Calculated properties

HfCl4 adsorbed on dried amorphous SiO2, with strained, exposed Si and 1.4 free OH per nm² (1.45 nm² cell, gas at 10 Pa) was studied in transition-state theory on optB88-vdW//r²SCAN+rVV10 (remark: not checked against measurements; one patch of a glass that a learned potential made; the slab has a lower form), where its log10 θeq of the intact molecule at 250 °C, neglecting reactions equals -2.0. Within transition-state theory on rev-vdW-DF2//r²SCAN+rVV10, tetraisopropoxohafnium adsorbed on a full inhibitor layer of aniline (bound by aniline + OH* → C6H6N* + H2O; 4.2 per nm²), less one molecule per cell, on amorphous HfO₂ film surface with an areal OH density of 6.7/nm² (10 Pa gas pressure, 1.19 nm² cell) (remark: not checked against measurements; crowded by its periodic images; one patch of a glass that a learned potential made; with estimated vibrations) is found to have a log10 θeq of the intact molecule at 250 °C, neglecting reactions of -8.0.